- In1 Li2 S1 Sc1 Se4 Zn1 (Cm): DFT-r2SCAN mean In–neighbor distance (4 nearest neighbors) 2.601 Å, mean Sc–neighbor distance (4 nearest neighbors) 2.536 Å
- Al2 B2 Ga1 In1 Sb6 (Cm): DFT-r2SCAN mean In–neighbor distance (4 nearest neighbors) 2.735 Å, mean Ga–neighbor distance (4 nearest neighbors) 2.617 Å
- Cu2 In2 S3 Te1 (C2): DFT-r2SCAN mean In–neighbor distance (4 nearest neighbors) 2.578 Å
- Bi2 In1 O4 Sc3 (Amm2): DFT-r2SCAN mean In–neighbor distance (4 nearest neighbors) 2.271 Å